DFT results

According to revPBE+D3, brannerite-type MgV2O6 has a formation energy of -2.32 eV per atom. When MgV2O6 (C2/m) is measured, the formation enthalpy is -526.19 kcal/mol (298 K).

According to RPBE, trigonal Cs3Bi2Br9 has a formation energy of -1.28 eV per atom.

At the optB86b-vdW level, Pb2NbO2(SeO3)2Cl in P2_1 shows a formation energy of -1.56 eV per atom.

According to optB88-vdW, B1 NaCl has a formation energy of -2.08 eV per atom. In experiments on it, the formation enthalpy is -411.15 kJ/mol (halite, 298 K).

At the PBE0 level, orthorhombic Ca2Ge shows a formation energy of -0.67 eV per atom.

At the optB88-vdW level, Ni3B in Pnma shows a formation energy of -0.23 eV per atom. When it is measured, the formation enthalpy is -0.23 eV/atom (orthorhombic, 298 K).

According to optB86b-vdW, NaCeP2Se6 in P21/c has a formation energy of -0.74 eV per atom.

At the HSEsol level, rock-salt YbS in Fm-3m shows a formation energy of -2.35 eV per atom. When it is measured, the formation enthalpy is -97.9 kcal/mol, or -2.12 eV/atom (298 K).